At the DD-PBE0 on HSE06 geometries level, a complex of an As vacancy and a C atom occupying an As lattice site in GaAs (charge +1, spin 1/2, about Cs symmetry, nucleus: As with 4 Ga at 2.45 to 2.48 Å, 2.45 Å from the atom with the most spin, mean of 2 alike) (remark: this charge is never the stable one; the isotropic part lacks core polarization) shows an isotropic ⁷⁵As hyperfine coupling a of 18.6 MHz and an axial ⁷⁵As hyperfine coupling b (A∥ = a + 2b) of 9.21 MHz.